CsAuCmTe$_3$ (space group Cmcm, no. 63); r2SCAN+rVV10; avg. Bader vol. (Cs) 38.1 Å^3; avg. Bader vol. (Au) 26.3 Å^3; average QTAIM atomic volume of Cm 20.9 Å^3; avg. Bader vol. (Te) 42.2 Å^3